Calculated properties

When interstitial O at the metastable form of the coincidence interface of C54 TiSi2(001) with N-terminated TiN(111) (one solute atom per 1.38 nm², matched at 7:19 surface cells, rotated by 4.2°, TiN strained by -3.1% and -3.6%, with a the shortest axis and c the longest) is calculated with r2SCAN (remark: not checked against measurements; an idealized interface, with no sites tried inside the TiN; the clean interface may be only metastable; the fracture surfaces are metastable; the host has moments that may be an artifact; the conductor would break within itself first), the free-surface segregation energy (interstitial, bulk TiSi2 reference, solute on the TiSi2 fracture face, negative = binding) is -5.04 eV.
When interstitial F at the coincidence interface of C54 TiSi2(001) with Ta-terminated WC-type TaN(0001) (solute density one per 1.38 nm², 7:19 coincidence cell, 4.2° rotation, TaN strained by -1.2% and -1.8%, cell setting with a shortest and c longest) is calculated with r2SCAN (remark: not checked against measurements; an idealized interface, with no sites tried inside the TaN; the host has moments that may be an artifact; the conductor would break within itself first), the free-surface segregation energy (interstitial, bulk TiSi2 reference, solute on the TiSi2 fracture face, negative = binding) is -4.66 eV.
We ran r2SCAN+rVV10 on interstitial N at the coincidence interface of C54 TiSi2(001) with two sheets of graphene (one solute atom per 0.59 nm², matched at 1:4 surface cells, rotated by 0.1°, graphene strained by -2.8% and -3.4%, with a the shortest axis and c the longest) (remark: not checked against measurements; an idealized interface, with no sites tried inside the graphene; may not be fully relaxed) and found that its free-surface segregation energy (interstitial, bulk TiSi2 reference, solute on the TiSi2 fracture face, negative = binding) is -2.29 eV.
We ran r2SCAN on interstitial O at the coincidence interface of C54 TiSi2(001) with Si-terminated 3C-SiC(111) (one solute atom per 0.59 nm², matched at 3:7 surface cells, rotated by 10.7°, SiC strained by 1.6% and 1%, with a the shortest axis and c the longest) (remark: not checked against measurements; an idealized interface, with no sites tried inside the SiC) and found that its free-surface segregation energy (interstitial, bulk TiSi2 reference, solute on the TiSi2 fracture face, negative = binding) is -3.38 eV.
We ran r2SCAN on interstitial N at the coincidence interface of C54 TiSi2(001) with bcc Ta(110) (interface of 6:15 surface cells with one solute atom in each 1.18 nm², lattices rotated 10.7° relative to each other, Ta strain components 1.6% and 0.2%, shortest cell edge a and longest c) (remark: not checked against measurements; an idealized interface, with no sites tried inside the Ta; the conductor would break within itself first) and found that its free-surface segregation energy from an interstitial site in bulk TiSi2 (negative if bound) (solute on the Ta fracture surface) is -3.92 eV.